Computed values

Ti4MoPd3 (P4/mmm) | WC (remark: doubtful: it includes the strain energy of another functional's geometry) | formation energy per atom: -0.47 eV per atom